First-principles data

wurtzite AlSb, +2.25% biaxial strain in the (0001) plane, other dimensions held; LDA; average distance from each atom to its closest neighbor: 2.685 angstrom; shortest Sb nearest-neighbour distance: 2.685 angstrom; longest Sb–X distance (X = first-shell neighbor): 2.696 angstrom
Al3Ta3N8 (Pm), on the lattice of Al3V3N8; PBEsol; average distance from each atom to its closest neighbor: 1.863 angstrom; average distance from the Ta site to the atoms in its nearest-neighbour shell: 1.930 angstrom
YLuO3 (P-3m1), +1% biaxial strain in the (0001) plane, other dimensions held; PBEsol; average distance from each atom to its closest neighbor: 2.243 angstrom; shortest Lu nearest-neighbour distance: 2.162 angstrom; longest Lu–X distance (X = first-shell neighbor): 2.510 angstrom
Hf5C2N3 (R-3m), -4.5% biaxial strain in the (0001) plane, other dimensions held; PBE; average distance from each atom to its closest neighbor: 2.212 angstrom; shortest N nearest-neighbour distance: 2.202 angstrom; longest N–X distance (X = first-shell neighbor): 2.249 angstrom
ordered Hf0.4Ti0.6N (R-3m), -1.5% uniaxial strain along [0001], other dimensions held; PBE; average distance from each atom to its closest neighbor: 2.167 angstrom; shortest Ti nearest-neighbour distance: 2.138 angstrom; longest Ti–X distance (X = first-shell neighbor): 2.162 angstrom
SnCdSSe (R3m), on the lattice of SnGeSSe; PBEsol; average distance from each atom to its closest neighbor: 2.783 angstrom; average Cd-site bond length (6 nearest neighbors): 2.772 angstrom
TiZrN2 (P-6m2), on the lattice of HfZrN2; PBEsol; average distance from each atom to its closest neighbor: 2.248 angstrom; average Ti-site bond length (6 nearest neighbors): 2.232 angstrom
Ba4Zn2AsPBi2 (Cm), +3% biaxial strain in the (001) plane, other dimensions held; PBE; average distance from each atom to its closest neighbor: 2.958 angstrom; shortest Bi nearest-neighbour distance: 2.952 angstrom; longest Bi–X distance (X = first-shell neighbor): 2.955 angstrom
ZnHgSTe (Pmm2), +4.5% shear strain between [100] and [001]; PBEsol; average distance from each atom to its closest neighbor: 2.491 angstrom; shortest S nearest-neighbour distance: 2.391 angstrom; longest S–X distance (X = first-shell neighbor): 2.574 angstrom
TiBr3, sheet, -1.5% biaxial strain in its plane; PBEsol; average distance from each atom to its closest neighbor: 2.546 angstrom; vertical distance between the top and bottom atoms: 3.026 angstrom; shortest Br nearest-neighbour distance: 2.546 angstrom; longest Br–X distance (X = first-shell neighbor): 2.546 angstrom
ordered InSe0.75S0.25 (P3m1), +2.25% shear strain between [11-20] and [0001]; r2SCAN+D3(BJ); average distance from each atom to its closest neighbor: 2.613 angstrom; shortest S nearest-neighbour distance: 2.550 angstrom; longest S–X distance (X = first-shell neighbor): 2.551 angstrom
HfTaSi (Pnma), on the lattice of HfMoSi; PBE; average distance from each atom to its closest neighbor: 2.600 angstrom; average Ta-site bond length (6 nearest neighbors): 2.643 angstrom